Within HSE06 on r2SCAN geometries, an O atom (bonded to 1 In, 1 Ga and 2 Zn; 3.66 Å from the defect) at interstitial H (charge +1; as a hydroxyl; nearest metals Zn at 2.4 Å, Ga at 2.5 Å, In at 2.8 Å, In at 2.9 Å and Zn at 2.9 Å) in InGaZnO<sub>4</sub> (amorphous) (remark: such values missed their lab check; a learned potential made the glass; includes a lasting rearrangement of the glass) is found to have a ¹⁷O quadrupole coupling constant (C_Q) of -1.90 MHz.